Simulation summary

Formula, Symmetry, Case, Theory, Result, expt.
FePoBr₆, "P-1, #2", -, r2SCAN+U+rVV10, hole mass (at 14° from the normal to the ab plane) 2.3 m_e; hole mass (at 12° from the normal to the ac plane) 11 m_e; hole mass (at 11° from a) 13 m_e, -
C₁₆H₁₇N, "P2₁, #4", -, HSE06, computed least direct gap 4.98 eV; computed band gap with spin-orbit coupling 4.98 eV, -
Ac₃Ga₅SiO₁₄, "P3, #143", -, r2SCAN, volume 13.4 Å³ per atom, -
1T-HfSe₂, -, -, r2SCAN+rVV10 shifted to the HSE06 gap, refractive index at 589 nm (across c) 4.17; refractive index at 589 nm (along c) 3.28, "refractive index = 2.84 (at 589 nm, only one index listed)"
Rh₂CrGa, "P4/mmm, #123", -, r2SCAN, interband ε2 (0.5 eV) 56; interband ε2 (0.75 eV) 39; interband ε2 (1 eV) 39; interband ε2 (1.25 eV) 37; interband ε2 (1.5 eV) 25; interband ε2 (2 eV) 21, -
CaYPdAu, "Amm2, #38", -, r2SCAN, colour CIELAB (L*) 78; colour CIELAB (a*) -9; colour CIELAB (b*) 6; colour CIELAB (C*) 10, -
Ni₂Pd₆Ag, "P-6m2, #187", -, r2SCAN, largest spin moment within a sphere 1.18 μB; best other order less best altermagnet -0.6 meV per magnetic atom, -
La₄IrGa₁₂, "Im-3m, #229", -, r2SCAN, plasma frequency 3.51 eV; rms Fermi velocity 5.58 ×10⁵ m/s; resistivity times mean free path 24.0 ×10⁻¹⁶ Ω m², -
Ag₆Au₅Sb, "C2/m, #12", -, r2SCAN, mean Bader charge (Ag) 0.13 e; mean Bader charge (Au) -0.25 e; mean Bader charge (Sb) 0.42 e, -
LiZn4As3, R-3m, -, r2SCAN, r2SCAN gap without the coupling 0.35 eV, -
LaIr2Sn4, Pnma, 119Sn Mössbauer spectrum, r2SCAN, mean isomer shift against CaSnO3 or SnO2 1.79 mm/s, -
TaNbVMo, "Imm2, #44", -, r2SCAN, net moment 0.14 μB per atom, -